First-principles data

K3SmSi2O7 [P63/mcm, No. 193]
functional: r²SCAN shifted to the HSE06 gap
refractive index at 589 nm (E ⊥ c): 1.62
refractive index along the c axis at 589 nm: 1.63

TiCoRuZn [P4mm]
functional: r²SCAN
elastic stiffness constant C11: 297 GPa
elastic stiffness constant C12: 120 GPa
elastic stiffness constant C13: 127 GPa
elastic stiffness constant C33: 271 GPa
elastic stiffness constant C44: 86.5 GPa
elastic stiffness constant C66: 123 GPa

Ti-Ta-Sn compound Ti5TaSn2 [I4/mmm, No. 139]
functional: r²SCAN
volume per atom: 18 Å³/atom

Ba3MgRe2N6 [P-3m1]
functional: r²SCAN
volume per atom: 19 Å³/atom

Cs3Sc(AsO4)2 [P-3m1, No. 164]
functional: r²SCAN
energy separation between the two highest valence bands: 0.00 eV

Mn-Pt-Ag compound MnPt6Ag [P4/mmm, No. 123]
functional: r²SCAN
theoretical bandgap: 0.0 eV

Hf-Co-Al compound HfCoAl3 [Pnma, No. 62]
functional: r²SCAN
5d-projected local density of states at the Fermi level per eV per hafnium atom: 1.06
3d-projected local density of states at the Fermi level per eV per cobalt atom: 0.84
3p-projected local density of states at the Fermi level per eV per aluminum atom: 0.22

CrW2Te2Se4 [Pc, No. 7]
functional: r²SCAN+rVV10
volume per atom: 22 Å³/atom